First-principles data

YIrCoSi2 (yttrium iridium cobalt silicide) in I-4m2 was studied in PBE, where its a equals 3.975 Å and its lattice parameter c equals 9.953 Å. Within PBEsol, the (11-20) surface of BaNa2S2 (barium sodium sulfide) in P-3m1 (13.6-Å-thick slab) is found to have an ionization potential (IP) of 4.4 eV. Within PBE, intermetallic Mo2Pt3Au3 in P4mm is found to have a volume per atom of 16 A^3/atom. half-Heusler TiNiGe was studied in PBE0, where its calculated Eg equals 1.6 eV. GeBiSbTe4 in R3m was studied in r2SCAN+rVV10, where its volume per atom equals 32 A^3/atom. Within PBEsol, the (001) surface of GeSiO4 in C2 (6.3 Å film) is found to have a calculated Eg of 2.9 eV. The (110) surface of LiNiCdIn in F-43m (9.0 Å film) was studied in PBEsol, where its work function equals 4.2 eV. Within PBE+U, FeCo4ZnO8 in R3m is found to have a magnetization M of 1.3 μ_B/atom.